Calculated properties

r2SCAN meta-GGA predicts that Pu3GeC in P63/mmc has an Im ε_inter at ħω = 3 eV of 14 and an Im ε_inter at ħω = 5 eV of 9.4.